Computed values

crystal & symmetry & theory & result \\
\hline
C$_6$H$_3$F$_3$ & C2/c & r2SCAN+rVV10 & single-crystal elastic constant C46 -2.3 GPa \\
Ta$_2$Nb$_5$Pd$_2$ & P$\bar{1}$ & DFT-r2SCAN & single-crystal elastic constant C24 -3.2 GPa; single-crystal elastic constant C25 1.2 GPa; single-crystal elastic constant C26 3.3 GPa; single-crystal elastic constant C34 -4.1 GPa; single-crystal elastic constant C35 -5.4 GPa; single-crystal elastic constant C36 -0.9 GPa \\